First-principles data

crystal & space group & case & method & remark & result \\
\hline
diamond cubic Si & - & silicon–germanium complex (Si$_{i}$–Ge$_{Si}$), N↑ − N↓ equivalent to 1 μB at q = +1 and 0 μB at q = 0, higher-lying local minimum at q = +1 & HISS & it has rearranged away from the named sites; one charge is never the lowest (negative U); such barriers missed their lab check, and real ones can be far lower & Marcus barrier height for electron trapping at the defect with charge +1 0.30 eV; Marcus barrier height for hole trapping at the defect with charge 0 0.04 eV \\
monoclinic Ga$_{2}$O$_{3}$ & - & vacancy–magnesium complex (Va$_{Ga}$–Mg$_{Ga}$), 4-fold O-coordinated Ga site (mean distance 1.84 Å) and 6-fold O-coordinated Ga site (mean distance 2.00 Å), total magnetic moment 2 μB for q = -2 and 1 μB for q = -3, metastable configuration for q = -2 & r2SCAN & the pair isn't bound at some charges; an unsure charge correction; its two charges lie on unlike sites; such barriers missed their lab check, and real ones can be far lower & Marcus barrier height for electron trapping at the defect with charge -2 0.35 eV \\
4H-SiC & P6$_{3}$mc, no. 186 & vacancy–boron complex (Va$_{Si}$–B$_{C}$), on the hexagonal site of Si and the quasi-cubic site of C, magnetic moment 1 μB at charge +2 and 0 μB at charge +1, metastable configuration at charge +1 & DD-r2SCAN & it has rearranged away from the named sites; a lower state was found; one charge is never the lowest (negative U); the same atoms are lower as another defect; the carrier moves to other atoms on the way, and a lower barrier may exist; such barriers missed their lab check, and real ones can be far lower & Marcus barrier height for hole trapping at the defect with charge +1 0.91 eV \\
wurtzite GaN & - & phosphorus–calcium complex (P$_{N}$–Ca$_{Ga}$), N↑ − N↓ equivalent to 0 μB at q = +1 and 1 μB at q = 0, higher-lying local minimum at q = 0 & HISS & a lower electronic state was found; the carrier changes its orbital on the way; one vibration describes it poorly; such barriers missed their lab check, and real ones can be far lower & Marcus barrier height for electron trapping at the defect with charge +1 0.01 eV; height of the crossing point above the initial-state minimum in the configuration coordinate diagram, hole capture at q = 0 0.25 eV; Marcus barrier height for hole trapping at the defect with charge 0 0.07 eV \\